DFT results

r2SCAN+rVV10 run on IrGe(0 0 1) surface (Pnma), 9.4 Å thick (remark: doubtful: the average over energy may be far from the value at the Fermi level itself, and can even change the other way) finished: N(E) within ~0.2 eV of EF = 0.400 states/eV per atom
PBE+SOC run on Sn, (100)-oriented film, approximately 12 Å thick, with In on the outermost Sn sites (remark: doubtful: the k-mesh, or the interpolation on it, may be too coarse) finished: N(E) within ~0.2 eV of EF = 0.530 states/eV per atom
GGA-PBEsol run on LiBeAs, (100)-oriented film, slab thickness of about 9 Å, indexed in the ordered cell, Li atoms nearest the surface replaced with In finished: N(E) within ~0.2 eV of EF = 0.174 states/eV per atom
vdW-DF-C09 run on fcc Rh(1 1 1) surface, 4.4 Å thick (remark: doubtful) finished: N(E) within ~0.2 eV of EF = 1.866 states/eV per atom
GGA-PBEsol run on LuBa2Cu3O6(1 0 1) surface (P4/mmm), 3.6 Å thick finished: N(E) within ~0.2 eV of EF = 1.122 states/eV per atom
LDA run on CoNiGeSi(0 1 0) surface (Pmn2_1), 15.9 Å thick finished: N(E) within ~0.2 eV of EF = 0.672 states/eV per atom
GGA-PBE run on PdPt3 (Pm-3m), (111) surface, 6.9 Å film finished: N(E) within ~0.2 eV of EF = 2.176 states/eV per atom
WC run on B2 GaCo(1 1 0) surface, 4.1 Å thick (remark: doubtful) finished: N(E) within ~0.2 eV of EF = 1.511 states/eV per atom
revPBE run on C40 NbSi2(0001) surface (P6_222), 10.9 Å thick finished: N(E) within ~0.2 eV of EF = 0.757 states/eV per atom
LDA run on La, (10-10) film, about 10 Å thick finished: N(E) within ~0.2 eV of EF = 1.653 states/eV per atom
r²SCAN run on IrRh2Sn (I4/mmm) finished: N(E) within ~0.2 eV of EF = 1.108 states/eV per atom, average Fermi velocity = 2.337 10⁵ m/s
RPBE run on CoAg(11-20) surface (P-6m2), 5.4 Å thick finished: N(E) within ~0.2 eV of EF = 1.219 states/eV per atom, DOS spin polarization near EF = -74.18 %, maximum spin magnetic moment on a single atom = 1.883 μB
r²SCAN run on oP10-CrB4(0 1 0) surface, 5.4 Å thick finished: N(E) within ~0.2 eV of EF = 0.314 states/eV per atom
GGA-PBE run on Sc2Co (I4/mcm) finished: N(E) within ~0.2 eV of EF = 1.237 states/eV per atom
GGA-PBE run on NiSi2 (Fm-3m) finished: N(E) within ~0.2 eV of EF = 0.304 states/eV per atom, average Fermi velocity = 6.852 10⁵ m/s
r²SCAN run on gamma-CuTi-type ZrAg finished: N(E) within ~0.2 eV of EF = 0.539 states/eV per atom, average Fermi velocity = 5.048 10⁵ m/s